DFT-PBEsol gives the (11-20) surface of TiTaSi2 (P-6m2) (8.7 Å film) a work function of 3.6 eV.
DFT-PBEsol predicts that a slab cut parallel to the (110) plane of MgZnO2 (about 8 Å thick ({100} on the underlying cubic axes), with Sn for the outermost Zn) has a VBM depth below vacuum of 4.6 eV.
DFT-PBE gives Co6MoSi6 (P6/mmm) a cell parameter a of 4.833 angstrom, a c lattice constant of 7.481 angstrom, a ρ of 6.782 g/cm³, an average nearest-neighbor distance ⟨d_NN⟩ of 2.363 angstrom and a shortest interatomic distance of 2.333 angstrom.
DFT-PBEsol predicts that the (11-20) facet of Cd3SSeTe (P3m1) (4.3 Å film) has an E_vac − E_CBM of 3.7 eV.
MS2 gives the (100) facet of CeRh2P2 (P4/nmm) (6.2 Å film) (remark: doubtful: it includes the strain energy of another functional's geometry) a surface energy of 1.4 J/m2.
PBE+D3(BJ) gives an As substitutional on S (As_S) (site 3 of 4) in NbW3S8 (Pmm2) (1 in 16) a cell parameter a of 3.201 angstrom, a b of 11.89 angstrom, a c lattice constant of 5.550 angstrom, an average nearest-neighbor distance at the 3-coordinate dopant site of 2.554 angstrom and a ΔV/V (per-atom volumes) of -0.084 %.
DFT (LDA) predicts that ScInSiGeO7 (P1) has an electron effective mass of 0.46 mₑ.
rSCAN predicts that Ga2SeS (Pmn2_1) has an atomic volume of 25 A^3/atom.